First-principles data

At the mBJ level, rhombohedral Mg3ZnSn2O8 (R-3m) shows a calculated E_gap of 2.8 eV.
At the HSE06@PBE level, rhombohedral Ru4GeSi3 (R3) (+2.4% [0001] uniaxial strain) (remark: doubtful: the step to a band edge, which was taken from another method's bands, may not hold here) shows a calculated E_gap of 0.3 eV.